Computed values

We ran PBEsol on Si lattice sites left vacant at random in V3Si (trivanadium silicide) (Pm-3n, no. 223) (6.2 per 100 lattice sites, or 25% of the Si sites, begun with parallel moments) (remark: many defects may have changed form on relaxing) and found that its density is 5.93 g/cc and its volumetric strain with respect to the ideal crystal with an equal number of sites (error bar of at least 0.5 percentage points) is -3.1 %.
When Al-doped tetragonal (P42/nmc) ZrO2 with Al on 12.5% of cation sites and compensating vacancies on 3.12% of O sites (clamped to the polar phase's (111) plane at -2% biaxial strain, in its own lowest orientation, one quasi-random Zr28Al4O62 cell) is calculated with r2SCAN+rVV10 (remark: the tetragonal cell is distorted, and is tetragonal only on average), the density is 5.767 g/cc and the effective polar phonon frequency ω_eff is 285 cm⁻¹.
We ran rev-vdW-DF2 on solid Zr(C5Me5)2H2 (molecular crystal, space group P21212, 8 formula units per primitive cell) and found that its density is 1.303 g/cc, its length of the shortest crystallographic axis is 15.291 Å, its second largest of the lattice parameters a, b and c is 15.548 Å and its length of the longest crystallographic axis is 15.593 Å.
When solid Ta(hmds)(CH2tBu)2(C3H9NSi) (CH2tBu has SMILES CC(C)(C)[CH2-], C3H9NSi has SMILES C[Si](C)(C)[N-2]) (molecular crystal, space group P-1, 4 formula units per primitive cell) is calculated with rev-vdW-DF2, the density is 1.386 g/cc.
We ran PBEsol on Ge randomly substituted for Mo in Mo (molybdenum) (Im-3m, no. 229) (6.0 per 100 lattice sites) and found that its density is 10.4 g/cc and its volumetric strain with respect to the ideal crystal with an equal number of sites (error bar of at least 0.5 percentage points) is -0.5 %.
We ran PBEsol on randomly placed Br atoms on Rh sites in Rh (Fm-3m) (2.9 per 100 lattice sites) and found that its density is 12.5 g/cc and its volumetric strain with respect to the ideal crystal with an equal number of sites (error bar of at least 0.5 percentage points) is 1.1 %.
We ran r2SCAN+rVV10 on ZrO2 in the tetragonal P42/nmc structure with 1.56% N and 1.56% H on the anion sublattice (stress-free, Zr32O62NH cell) and found that its density is 6.073 g/cc and its effective polar phonon frequency ω_eff is 217 cm⁻¹.
When solid Cu4(C6H14PSe2)4 (C6H14PSe2 has SMILES CC(C)P(=[Se])([Se-])C(C)C) (molecular crystal, space group P21/c, 4 formula units per primitive cell) is calculated with rev-vdW-DF2, the density is 2.151 g/cc and the unit cell dimension along the unique axis is 17.518 Å.
When solid Al(C5H15N2Si)3 (C5H15N2Si has SMILES CN(C)[N-][Si](C)(C)C) (molecular crystal, space group P-1, 4 formula units per primitive cell, hypothetical packing copied from the In analogue) is calculated with rev-vdW-DF2, the density is 1.090 g/cc.
We ran r2SCAN+rVV10 on La-doped monoclinic HfO2 (P21/c) with La on 12.5% of cation sites and charge-compensating vacancies on 3.12% of O sites (clamped to the polar phase's (001) plane at +2% biaxial strain, in its own lowest orientation, one quasi-random Hf28La4O62 cell) and found that its density is 9.495 g/cc and its effective polar phonon frequency ω_eff is 317 cm⁻¹.
We ran r2SCAN+rVV10 on Tb-doped tetragonal (P42/nmc) Hf0.5Zr0.5O2 with Tb on 18.8% of cation sites and compensating vacancies on 4.69% of O sites (stress-free, one quasi-random Hf13Zr13Tb6O61 cell) (remark: the tetragonal cell is distorted, and is tetragonal only on average; nearer to cubic than to tetragonal) and found that its density is 8.296 g/cc and its effective polar phonon frequency ω_eff is 252 cm⁻¹.
We ran rev-vdW-DF2 on solid Cr(C10H12O)(CO)3 (C10H12O has SMILES OC1CCCc2ccccc21) (molecular crystal, space group P21/c, 8 formula units per primitive cell) and found that its density is 1.628 g/cc and its unit cell dimension along the unique axis is 7.732 Å.